DFT-LDA gives Tl₆SiGeF₁₄ (No. 65) (remark: doubtful: it includes the strain energy of another functional's geometry) a ΔH_f of -2.40 eV/atom.